formula & space group & system & functional & remark & result & experimental value \\
\hline
ordered Mg₀.₅Zn₀.₅O & P3m1 & neutral Mg-on-Zn antisite (Mg_Zn), 36-atom cell, chemical potentials of the pure elements & GGA-PBE & doubtful: it includes the strain energy of another functional's geometry & formation energy E_f -2.32 eV & - \\
B2 MnNi & - & (110)-oriented surface, film 8.3 angstroms in thickness & GGA-PBE & - & γ_surf 1.74 J m-2 & - \\
HfNiSi & I-4m2 & Al substituting for Si, under -0.75% of biaxial strain in the (001) plane (on the ordered crystal's own axes), 1 in 8 & GGA-PBE & - & unit-cell parameter a 4.059 Å; c 5.862 Å; average of the 4 shortest interatomic distances from the doping site 2.532 Å; ΔV_atom/V_atom 0.796 % & - \\
MgGeO3 & C2/m & (100) surface, 6.2 Å film & r²SCAN & doubtful: it includes the strain energy of another functional's geometry & γ_surf 0.43 J m-2 & - \\
HfZr2TaS8 & P2 & - & optB88-vdW & doubtful & density of states N(E) averaged over approximately EF ± 0.4 eV 0.283 states/eV per atom & - \\
Mo₆InAs (molybdenum indium arsenide) & Pm3̄ & neutral interstitial O (Oᵢ), 32-atom supercell & DFT-LDA & - & density of states N(E) averaged over approximately EF ± 0.4 eV 0.560 states/eV per atom & - \\
ordered Sc₀.₆Al₀.₄N & Immm & (001)-oriented surface, film 7.6 angstroms in thickness & MACE-MPA-0+D3(BJ) (machine-learned potential) & - & γ_surf 3.16 J m-2 & - \\
α-SnS & - & (110)-oriented surface, film 7.6 angstroms in thickness & GGA-PBE & - & ionisation energy 5.15 eV & SnS (Pnma): ionisation energy = 4.71 eV (single crystal, 300 K, XPS) \\